α-aluminium oxide [R-3c], defect pair of Ca at the Al position and a H interstitial (Ca(Al)–H(i)), charge +2, spin 1, about C1 symmetry, nucleus: O with 3 Al at 1.87 to 1.97 Å, 1 O at 2.14 Å and 1 Ca at 2.16 Å, 5.79 Å from the atom with the most spin by r2SCAN on HSE06 geometries (remark: in a test radical the isotropic part was over 25% off the all-electron value) => isotropic ¹⁷O hyperfine coupling a -40.8 MHz, axial ¹⁷O hyperfine coupling b (A∥ = a + 2b) -35.1 MHz
a-Ga-Zn-O (cation ratio Ga:Zn = 1:2), Zn atom (bonded to 4 O; 3.32 Å from the defect) at an O vacancy holding one H (charge -1; as H on metal; the missing O was bonded to 3 Ga; nearest metals Ga at 1.5 Å, Ga at 1.9 Å, Ga at 2.0 Å, Zn at 2.5 Å and Zn at 3.4 Å) by DFT (r2SCAN) (remark: not checked against measurements; a learned potential made the glass; it may ionize in a larger cell; metals trap two of the electrons, and in HSE06 such forms are almost never as stable as charge +1; without the cell's charged background, about 0.2 eV higher per unit of positive charge; with the core hole its sign may differ) => initial-state Zn 1s binding-energy shift (relative to its element's mean in the defect-free film) -0.22 eV, initial-state Zn 1s binding-energy shift (relative to the same atom without the defect) -0.10 eV
3C-gallium(III) phosphide, Li interstitial (Li(i)) by HSE06 + a hydrogenic model with r2SCAN's band mass (remark: a lower state may be missing; this method missed its lab check) => transition level above valence band (+1/0) 2.23 eV, transition level below conduction band (+1/0) 0.03 eV [measured: GaP (F-43m): defect level below the conduction band 88.3 meV (single crystal, for Li, donor, interstitial Li, P-type (series B), low temperature, two-electron exciton luminescence), defect level below the conduction band 56 meV (for Li, donor, the other tetrahedral interstitial site, photoluminescence)]
Ru2Al3 [I4/mmm], free-standing 0.66 nm thick (101) film, 11 atomic layers, both faces Al-terminated and cut 0.58 Å above the next Al layer, 300 K, current along [010] by PBEsol + non-self-consistent spin-orbit coupling on rescaled r2SCAN geometries (remark: not checked against measurements) => ballistic conductance per width (Fermi level shifted by -0.2 eV) 5.70 G₀/nm, ballistic conductance per width (Fermi level shifted by -0.1 eV) 4.92 G₀/nm, ballistic conductance per width (Fermi level shifted by +0.1 eV) 4.34 G₀/nm, ballistic conductance per width (Fermi level shifted by +0.2 eV) 4.12 G₀/nm
w-Al0.67Sc0.33N(0001) capacitor (Pt(111) electrodes, shorted, V = 0), 8 cation planes thick, ordered alloy with zigzag chains of the rarer cation, fcc Pt strained to fit the film, abrupt single-domain model, with Nb in place of the metal of the electrode's first plane at its top interface, polarized away from the top interface, at the interface that the polarization points away from by r2SCAN+rVV10 (remark: not checked against measurements; an electrode reconstructed) => distance from the film's outermost cations to the electrode's first plane 2.55 Å, buckling of the electrode's first plane 0.07 Å, Bader charge of the nearer half of the electrode 5.27 e/nm², mean Bader charge of the film's outermost N -2.10 e, greatest height of the film's N beyond its outermost cations 0.84 Å
hydroxylated monoclinic ZrO2(-111), with 4.5 bridging OH per nm², reaction O-H* + HfCp(NMe2)3 → O-Hf(C5H5)(NMe2)2* + HNMe2 (first ligand exchange), 1.33 nm² cell by r2SCAN+rVV10 (remark: charges from the smooth valence density) => Bader charge of the reacting O atom at the transition state -1.32 e, Bader charge of the reacting H atom at the transition state 0.57 e, Bader charge of the reacting Hf atom at the transition state 2.37 e, Bader charge of the reacting N atom at the transition state -1.27 e
single-layer MoS2 nanosheet, one impact of a neutral 25 eV Xe atom, incident along the normal, aimed at a point 0.1 Å from the highest Mo atom, on a line that passes 1.77 Å from S at the top and 1.80 Å from S at the top, slab at 0 K, depths below the host's highest atom, negative above it by r2SCAN molecular dynamics (remark: one trajectory, not a mean) => kinetic energy of the projectile (at 111.6 fs) 0.21 eV, kinetic energy of the projectile (at 196.6 fs) 1.34 eV, kinetic energy of the projectile (at 230.5 fs) 3.86 eV, kinetic energy of the projectile (at 255.4 fs) 4.95 eV, kinetic energy of the projectile (at 303.7 fs) 5.23 eV
alpha-gallium(III) nitride, defect pair of Cd at the Ga position and In at the Ga position (Cd(Ga)–In(Ga)), charge +1, spin 1, about C1 symmetry, nucleus: In with 4 N at 2.10 to 2.12 Å, part of the defect, 5.15 Å from the atom with the most spin by hybrid DFT (HSE06) (remark: the isotropic part lacks core polarization) => isotropic ¹¹⁵In hyperfine coupling a -80.9 MHz, axial ¹¹⁵In hyperfine coupling b (A∥ = a + 2b) 2.44 MHz